Computed values

formula & symmetry & functional & elastic modulus c$_{44}$ [GPa] & elastic modulus c$_{55}$ [GPa] & elastic modulus c$_{66}$ [GPa] \\
\hline
Ca3SbTe & Cmce & r2SCAN+rVV10 & 27.9 & 29.4 & 24.9 \\